PBE0 predicts that FeSi22O44(PO4) [P1] has a ρ_calc of 2.58 g cm⁻³ and a formation energy ΔEcp relative to the most competing phases of 26 meV atom⁻¹.

r²SCAN+rVV10 gives CsCu8 [P-3m1] a ρ_calc of 5.63 g cm⁻³, a formation energy ΔEcp relative to the most competing phases of 86 meV atom⁻¹, a cohesion energy of 3.67 eV per atom and a DOS(EF) of 0.40 per eV per atom.

r2SCAN gives La4Y26HgN30 [Pmmm] a ρ_calc of 5.92 g cm⁻³, a formation energy ΔEcp relative to the most competing phases of 33 meV atom⁻¹, a cohesion energy of 6.21 eV per atom and a DOS(EF) of 0.07 per eV per atom.

r2SCAN predicts that Mn9Rh2Te9 [P-3] has a ρ_calc of 6.60 g cm⁻³, a formation energy ΔEcp relative to the most competing phases of 99 meV atom⁻¹, a cohesion energy of 3.49 eV per atom and a DOS(EF) of 0.24 per eV per atom.

r2SCAN predicts that Pt5Zn3 [Cmmm] has a ρ_calc of 16.75 g cm⁻³, a cohesion energy of 4.60 eV per atom and a DOS(EF) of 0.522 per eV per atom.

r²SCAN+rVV10 gives Ba2Ir [P-3m1] a ρ_calc of 6.10 g cm⁻³, a formation energy ΔEcp relative to the most competing phases of 148 meV atom⁻¹, a cohesion energy of 4.10 eV per atom and a DOS(EF) of 0.74 per eV per atom.

r2SCAN predicts that NaNiGa2Ge [I4mm] has a ρ_calc of 5.58 g cm⁻³, a cohesion energy of 3.23 eV per atom and a DOS(EF) of 0.421 per eV per atom.

r2SCAN gives Be5Ge2Si3N10 [I-4] a ρ_calc of 3.97 g cm⁻³, a formation energy ΔEcp relative to the most competing phases of 7 meV atom⁻¹ and a cohesion energy of 5.57 eV per atom.

r2SCAN gives Y2Co3Ru3B4 [P6/mmm] a ρ_calc of 8.13 g cm⁻³, a formation energy ΔEcp relative to the most competing phases of 86 meV atom⁻¹, a cohesion energy of 5.92 eV per atom and a DOS(EF) of 0.37 per eV per atom.

r2SCAN gives Zr8CoNi3Pd4Sn8 [I-4m2] a ρ_calc of 7.98 g cm⁻³, a formation energy ΔEcp relative to the most competing phases of 12 meV atom⁻¹, a cohesion energy of 5.21 eV per atom and a DOS(EF) of 0.30 per eV per atom.

r²SCAN+rVV10 gives Zn4S3Cl2 [Pmn21] a ρ_calc of 3.79 g cm⁻³ and a cohesion energy of 3.12 eV per atom.

r2SCAN gives Zr3O [P6222] (spin-paired calculation) a ρ_calc of 6.69 g cm⁻³, a cohesion energy of 6.48 eV per atom and a DOS(EF) of 0.638 per eV per atom.

PBEsol predicts that Na2PtCuAl4Ge2 [I4/mmm] has a ρ_calc of 5.18 g cm⁻³, a formation energy ΔEcp relative to the most competing phases of 21 meV atom⁻¹ and a DOS(EF) of 0.09 per eV per atom.

r2SCAN predicts that NaCaAlGeO5 [P21] has a ρ_calc of 3.85 g cm⁻³, a formation energy ΔEcp relative to the most competing phases of 118 meV atom⁻¹ and a cohesion energy of 5.32 eV per atom.

r²SCAN+rVV10 predicts that La2SnS5 [Pbam] has a ρ_calc of 5.14 g cm⁻³, a formation energy ΔEcp relative to the most competing phases of -30 meV atom⁻¹ and a cohesion energy of 5.24 eV per atom.

r2SCAN predicts that TaV4W17SnAs [I4mm] has a ρ_calc of 15.97 g cm⁻³, a formation energy ΔEcp relative to the most competing phases of 71 meV atom⁻¹, a cohesion energy of 7.07 eV per atom and a DOS(EF) of 0.44 per eV per atom.

r2SCAN gives NiRuGa2 [Fm-3m] a ρ_calc of 9.73 g cm⁻³, a cohesion energy of 4.50 eV per atom and a DOS(EF) of 0.44 per eV per atom.

HSEsol predicts that Cs16TlAg8Bi7Br48 [Fm-3m] has a ρ_calc of 5.05 g cm⁻³ and a formation energy ΔEcp relative to the most competing phases of -2 meV atom⁻¹.

r2SCAN gives Hf2ZrN [P63/mmc] a ρ_calc of 10.96 g cm⁻³, a formation energy ΔEcp relative to the most competing phases of 88 meV atom⁻¹, a cohesion energy of 6.76 eV per atom and a DOS(EF) of 0.83 per eV per atom.

r²SCAN+rVV10 gives Ac2MgTiS6 [P21/c] a ρ_calc of 5.30 g cm⁻³, a formation energy ΔEcp relative to the most competing phases of -32 meV atom⁻¹ and a cohesion energy of 5.39 eV per atom.

r²SCAN+rVV10 gives rock-salt tin(II) sulfide [Fm-3m] a ρ_calc of 5.19 g cm⁻³, a cohesion energy of 3.70 eV per atom and a DOS(EF) of 0.01 per eV per atom. In the lab, SnS (Pnma) shows a density of 5.08 g/cm³ (288 to 298 K) and a cohesive energy of 682 kJ/mol (heats of formation).

r2SCAN predicts that Pd13Te3 [Fd-3m] has a ρ_calc of 11.22 g cm⁻³, a formation energy ΔEcp relative to the most competing phases of 9 meV atom⁻¹, a cohesion energy of 3.97 eV per atom and a DOS(EF) of 0.54 per eV per atom.

r2SCAN gives half-Heusler ZrIrAs [F-43m] a ρ_calc of 10.38 g cm⁻³, a formation energy ΔEcp relative to the most competing phases of -47 meV atom⁻¹ and a cohesion energy of 6.28 eV per atom.

r2SCAN gives Ta9W18C18N9H [Amm2] (no spin) a ρ_calc of 15.34 g cm⁻³, a cohesion energy of 7.74 eV per atom and a DOS(EF) of 0.074 per eV per atom.

r2SCAN gives neodymium orthotantalate (NdTaO4) [P21/c] a ρ_calc of 8.13 g cm⁻³ and a formation energy ΔEcp relative to the most competing phases of 17 meV atom⁻¹.

r2SCAN gives BaLa3Cu2N4 [Amm2] a ρ_calc of 6.70 g cm⁻³, a formation energy ΔEcp relative to the most competing phases of 71 meV atom⁻¹, a cohesion energy of 5.07 eV per atom and a DOS(EF) of 0.22 per eV per atom.

r2SCAN gives YScSeS [R3m] a ρ_calc of 4.88 g cm⁻³, a formation energy ΔEcp relative to the most competing phases of 11 meV atom⁻¹, a cohesion energy of 5.48 eV per atom and a DOS(EF) of 0.12 per eV per atom.

r2SCAN predicts that Fe2ReIn [Cmcm] has a ρ_calc of 10.71 g cm⁻³, a formation energy ΔEcp relative to the most competing phases of 48 meV atom⁻¹, a cohesion energy of 4.77 eV per atom and a DOS(EF) of 0.55 per eV per atom.

r2SCAN gives ThSiC2 [P212121] a ρ_calc of 8.42 g cm⁻³, a formation energy ΔEcp relative to the most competing phases of 278 meV atom⁻¹ and a cohesion energy of 6.59 eV per atom.

r²SCAN+rVV10 gives SrBi3Te4 [Pm-3m] a ρ_calc of 7.43 g cm⁻³, a formation energy ΔEcp relative to the most competing phases of 145 meV atom⁻¹, a cohesion energy of 2.99 eV per atom and a DOS(EF) of 0.55 per eV per atom.

r2SCAN gives NaSrPd4Si4 [Cmmm] a ρ_calc of 6.05 g cm⁻³, a formation energy ΔEcp relative to the most competing phases of 32 meV atom⁻¹, a cohesion energy of 4.41 eV per atom and a DOS(EF) of 0.49 per eV per atom.

r²SCAN+U gives thortveitite-type manganous pyrophosphate a ρ_calc of 3.72 g cm⁻³ and a formation energy ΔEcp relative to the most competing phases of -30 meV atom⁻¹. In the lab, it shows a density of 3.707 g/cm³ (298 K).